First-principles data

r2SCAN run on Au2Pd9Mo (P4/mmm, no. 123) finished: elastic constant (C11) = 232 GPa, elastic constant (C12) = 175 GPa, elastic constant (C13) = 159 GPa, elastic constant (C33) = 224 GPa, elastic constant (C44) = 75.7 GPa, elastic constant (C66) = 92.4 GPa
r2SCAN run on NiZrSi (Pnma, no. 62) finished: mean Bader basin volume (Zr) = 13.6 Å³, mean Bader basin volume (Ni) = 13.8 Å³, mean Bader basin volume (Si) = 17.1 Å³
r2SCAN run on InNb4C2As (P-6m2, no. 187) finished: unscreened plasma energy of free electrons = 4.14 eV, least unscreened plasma energy over polarisations = 2.61 eV, lowest plasmon = 20.42 eV, sunlight absorbed by an opaque piece = 46 %, daylight through a 10 nm film = 21 %, width of hyperbolic range = 0.00 eV
r2SCAN run on PbKCs2F8 (P2/m, no. 10) finished: electron density of states mass = 16 m_e, effective density of conduction states at 300 K = 1.7e+21 per cm³, distance to the next conduction band of its spin = 1.91 eV, distance to the conduction bottom of the other spin = 1.91 eV, hole mass = 12 m_e, hole density of states mass = 6.4 m_e
r2SCAN run on lead pyroarsenate (Pb2As2O7) (C2/m, no. 12) finished: calculated least direct gap with spin-orbit coupling = 2.65 eV
r2SCAN+rVV10 run on Cs3Er2Br9 (R-3c) (remark: 4f levels left out) finished: gap slope with pressure = -116 meV/GPa, calculated gap slope with log volume = 1.90 eV, calculated least direct gap slope with log volume = 1.90 eV, hydrostatic bulk modulus = 16.4 GPa
r2SCAN run on CuCeAsH (P-3m1, no. 164) finished: magnetisation = 0.18 T, spin polarisation at Fermi level = 86 %
r2SCAN run on PtMg3Y3Si2 (P-62m, no. 189) finished: reflectance (450 nm) = 52 %, reflectance (550 nm) = 45 %, reflectance (633 nm) = 53 %, reflectance (650 nm) = 54 %
r2SCAN+rVV10 run on PtNi2Se6 (C2/m, no. 12) finished: energy of formation = -0.4 eV/atom
r2SCAN run on AlGa4Au3Ca2 (P-4m2, no. 115) finished: reflectance (450 nm) = 51 %, reflectance (550 nm) = 51 %, reflectance (633 nm) = 54 %, reflectance (650 nm) = 54 %
r2SCAN run on InAcF6 (Fm-3m, no. 225) finished: energy of formation = -3.6 eV/atom
r2SCAN+rVV10 run on C8H9NO6 (Pc, no. 7) finished: mean Bader charge (C) = 0.70 e, mean Bader charge (H) = 0.36 e, mean Bader charge (O) = -1.24 e, mean Bader charge (N) = -1.38 e